Simulation summary

Crystal & Space group & System & Functional & Work function [eV] & observed \\
\hline
B27-TiB(001) & - & - & r²SCAN & 3.52 & - \\
Y2CTe & P63/mmc & (10-12) surface & r²SCAN & 2.71 & - \\
TiZnAl₂(212) & P4/mmm, no. 123 & - & r2SCAN+rVV10 & 4.33 & - \\
Gd5Te7 & C2/m & (31-1) surface & r²SCAN & 3.49 & - \\
KSr₆(213̄1) & R3̄, no. 148 & - & r²SCAN & 2.58 & - \\
W₂Si(011) & Fddd, no. 70 & - & r2SCAN+rVV10 & 4.38 & - \\
NbCoSi(101) & Pnma, no. 62 & no spin & r²SCAN & 4.04 & - \\
CaZnAl₃(100) & I4mm, no. 107 & - & r²SCAN & 3.95 & - \\
Ca₂ZnSi₃(111) & Fmmm, no. 69 & - & r²SCAN & 4.00 & - \\
Hf₄TaN₅(001) & I4/m, no. 87 & - & r²SCAN & 2.31 & - \\
FeB-type HfSi(211) & Pnma, no. 62 & - & r²SCAN & 3.84 & - \\
VNiP(013) & Pnma, no. 62 & - & r²SCAN & 4.35 & - \\
NdGeSi(001) & Imma, no. 74 & - & r²SCAN & 4.46 & - \\
HfCoGa5 & P4/mmm & (112) surface, no spin & r²SCAN & 4.58 & - \\
ZrFe₄Al(100) & F4̄3m, no. 216 & - & r²SCAN & 4.37 & - \\
A15 W(210) & - & - & r²SCAN & 4.45 & W (phase not stated): work function 4.36 eV ((210) face, 78 K, field emission) \\
V₃Te(221) & Pm3̄n, no. 223 & - & r²SCAN & 3.80 & - \\
Pd₅ZnAl₂(010) & Pbam, no. 55 & - & r2SCAN+rVV10 & 4.40 & - \\
1T-GeTe₂(112̄0) & P3̄m1, no. 164 & - & r2SCAN+rVV10 & 4.89 & - \\
Cu₅In(101̄0) & P6̄2m, no. 189 & - & r²SCAN & 4.55 & - \\
Ca₅Hg₃(001) & I4/mcm, no. 140 & - & r²SCAN & 3.00 & - \\
LaHg₂(101̄2) & P6/mmm, no. 191 & - & r2SCAN+rVV10 & 3.18 & - \\
Fe₁₃Sn₂(010) & P1̄, no. 2 & - & r²SCAN & 4.40 & - \\
Co₂RuAl(111) & Fm3̄m, no. 225 & - & r²SCAN & 4.46 & - \\